DFT results

Task: estimate the HSE06 result for SrPbS2 (space group #123).
Answer: theoretical VBM–CBM gap 1.29 eV